bixbyite In2O3 (Ia-3), C on O's site next to Ga on In's site, charge +3, spin 1/2, on the In site with 6 O at a mean 2.19 Å, about C1 symmetry, nucleus: In with 5 O at 2.06 to 2.17 Å, 3.53 Å from the atom with the most spin by PBEsol on HSE06 geometries (remark: probably depends on the cell's size) => e²Qq/h of ¹¹⁵In 69.7 MHz, net spin within the atom's Voronoi cell 0.032 electrons